Computed values

[MACE-MPA-0+D3(BJ) (machine-learned potential)] OsSnO [Pmn21], +2.4% biaxial strain parallel to (001), zero out-of-plane strain (remark: doubtful: it relaxed to a cell whose proportions differ from the given one's by over 8%): strain-induced change in total energy = 11.92 meV/atom, mean in-plane stress σ_∥ (positive = tensile) = 5.012 GPa
[SevenNet-0 (machine-learned potential)] Ga2AlN3 [P3m1], +2.4% axial strain in the [0001] direction: strain-induced change in total energy = 6.588 meV/atom, uniaxial tensile stress (negative in compression) = 7.732 GPa
[PET-OMat-S+D3(BJ) (machine-learned potential)] AuAlSe2 [Pmn21], +2.4% axial strain in the [100] direction: strain-induced change in total energy = 2.988 meV/atom, uniaxial tensile stress (negative in compression) = 1.796 GPa
[PET-OMat-S (machine-learned potential)] InGaPAs [P3m1], -1% axial strain in the [0001] direction: strain-induced change in total energy = 0.866 meV/atom, uniaxial tensile stress (negative in compression) = -1.142 GPa
[PBE+D3(BJ)] W3NbS7Se [P3m1], +1% biaxial strain parallel to (0001): strain-induced change in total energy = 2.851 meV/atom, mean in-plane stress σ_∥ (positive = tensile) = 2.663 GPa
[PBEsol] Hf2Sn2S7Se [Cm], +3% uniaxial strain along [001], other dimensions held: strain-induced change in total energy = 4.361 meV/atom, uniaxial tensile stress (negative in compression) = 1.966 GPa
[SevenNet-0 (machine-learned potential)] NbReS4, atomically thin sheet, +1.2% in-plane biaxial strain: strain-induced change in total energy = 3.272 meV/atom, mean in-plane stress (σ_xx + σ_yy)/2 (negative in compression) = 1.384 N/m
[PBEsol] Si2GeO6 [C222], +2.4% strain along [100], no Poisson relaxation (remark: doubtful): strain-induced change in total energy = 4.507 meV/atom
[GFN1-xTB (tight binding)] B20 CoSi, +1% biaxial strain parallel to (111): strain-induced change in total energy = 1.953 meV/atom, mean in-plane stress σ_∥ (positive = tensile) = 2.695 GPa
[PBE] W2S3Se, atomically thin sheet, +1% in-plane biaxial strain: strain-induced change in total energy = 2.885 meV/atom, mean in-plane stress (σ_xx + σ_yy)/2 (negative in compression) = 1.605 N/m
[PBE] In3AlAs4 [R3m], -1.5% biaxial strain in the (0001) plane: strain-induced change in total energy = 4.586 meV/atom, mean in-plane stress σ_∥ (positive = tensile) = -1.780 GPa
[SCAN] GeSiN2O [Cm], -3.6% biaxial strain in the (001) plane, other dimensions held: strain-induced change in total energy = 34.59 meV/atom, mean in-plane stress σ_∥ (positive = tensile) = -12.18 GPa
[PBE] SrCu2O2 [I41/amd], +1.6% biaxial strain parallel to (001): strain-induced change in total energy = 1.677 meV/atom, mean in-plane stress σ_∥ (positive = tensile) = 1.226 GPa
[PBE] Ba3HfSn2O9 [P4/mmm], -2% biaxial strain in the (001) plane: strain-induced change in total energy = 12.30 meV/atom, mean in-plane stress σ_∥ (positive = tensile) = -6.757 GPa
[PET-MAD-S 1.6 (machine-learned potential)] TaWGe2Si2 [C2/m], +1% biaxial strain parallel to (010): strain-induced change in total energy = 3.179 meV/atom, mean in-plane stress σ_∥ (positive = tensile) = 3.424 GPa
[PET-OMat-S+D3(BJ) (machine-learned potential)] KZnP [P63/mmc], +1% biaxial strain in the (0001) plane: strain-induced change in total energy = 2.225 meV/atom, mean in-plane stress σ_∥ (positive = tensile) = 1.508 GPa
[MEAM (force field)] NiCu4 [R-3m], +2.4% axial strain in the [0001] direction: strain-induced change in total energy = 4.621 meV/atom, uniaxial tensile stress (negative in compression) = 5.285 GPa
[PBEsol] MgZnO2 [P4/mmm], -1.5% axial strain in the [100] direction: strain-induced change in total energy = 1.869 meV/atom, uniaxial tensile stress (negative in compression) = -4.015 GPa
[CHGNet 0.3.0 (machine-learned potential)] Gd2SiMoO8 [I-4], -0.75% biaxial strain parallel to (001): strain-induced change in total energy = 1.010 meV/atom, mean in-plane stress σ_∥ (positive = tensile) = -1.746 GPa
[PBEsol] HfSnO4 [Cmmm], -1.5% biaxial strain in the (001) plane: strain-induced change in total energy = 6.501 meV/atom, mean in-plane stress σ_∥ (positive = tensile) = -5.403 GPa
[PBE] Cs2RbF3 [I4/mmm], +1.2% biaxial strain in the (110) plane: strain-induced change in total energy = 0.993 meV/atom, mean in-plane stress σ_∥ (positive = tensile) = 0.474 GPa
[SevenNet-l3i5 (machine-learned potential)] Ti2TaVC4 [C2/m], -1.5% biaxial strain parallel to (001): strain-induced change in total energy = 8.190 meV/atom, mean in-plane stress σ_∥ (positive = tensile) = -8.673 GPa
[PBEsol] SiGe [Pmma], -2.4% uniaxial strain along [001], other dimensions held: strain-induced change in total energy = 5.377 meV/atom, uniaxial tensile stress (negative in compression) = -3.327 GPa
[PBE] 2H-Au, -1.6% biaxial strain parallel to (11-20) (remark: doubtful): strain-induced change in total energy = 0.913 meV/atom
[PBE] Li2Zn2PAs [R3m], +3.6% biaxial strain parallel to (0001): strain-induced change in total energy = 16.38 meV/atom, mean in-plane stress σ_∥ (positive = tensile) = 4.188 GPa
[SevenNet-0 (machine-learned potential)] SnGeSi2O8 [Pm], -1% biaxial strain parallel to (010): strain-induced change in total energy = 2.403 meV/atom, mean in-plane stress σ_∥ (positive = tensile) = -4.098 GPa
[PBE] TaAs [I41md], -1% biaxial strain parallel to (001): strain-induced change in total energy = 3.459 meV/atom, mean in-plane stress σ_∥ (positive = tensile) = -3.099 GPa
[PW91] hexagonal La2O3 [P-3m1], +3% biaxial strain parallel to (0001), zero out-of-plane strain: strain-induced change in total energy = 27.70 meV/atom, mean in-plane stress σ_∥ (positive = tensile) = 8.123 GPa
[GFN1-xTB (tight binding)] InGa2N3 [R3], +1.2% biaxial strain in the (0001) plane: strain-induced change in total energy = 2.233 meV/atom, mean in-plane stress σ_∥ (positive = tensile) = 2.054 GPa
[r²SCAN] TiSn3S4Se4 [C2/m], +2.4% axial strain in the [001] direction: strain-induced change in total energy = 3.236 meV/atom, uniaxial tensile stress (negative in compression) = 1.778 GPa
[SevenNet-0 (machine-learned potential)] HfZrNb2O8 [P-4m2], -3% biaxial strain parallel to (001): strain-induced change in total energy = 26.41 meV/atom, mean in-plane stress σ_∥ (positive = tensile) = -12.73 GPa
[PBEsol] rock-salt SnTe [Fm-3m], -1.5% biaxial strain parallel to (001): strain-induced change in total energy = 6.502 meV/atom, mean in-plane stress σ_∥ (positive = tensile) = -2.319 GPa